DFT results

crystal & space group & method & result \\
\hline
CoNbSc & No. 12 & r2SCAN & minimum Nb–Co interatomic distance 2.37 Å; minimum Sc–Co interatomic distance 2.74 Å \\
SnAuYS$_{3}$ & No. 63 & r2SCAN & minimum Au–S interatomic distance 2.33 Å; minimum Sn–S interatomic distance 2.70 Å; minimum Y–S interatomic distance 2.72 Å \\